DFT results

Q: What does derived from AMSET without the carriers' screening of phonons (r2SCAN's bands fitted to HSE06's, with spin-orbit coupling), and from the phonons' Boltzmann equation (r2SCAN) give for Cu2ZrSe2S in C2/m, monoclinic?
A: The figure of merit zT at 600 K and optimal electron doping, with κ_l scaled from its 300 K value is 0.519.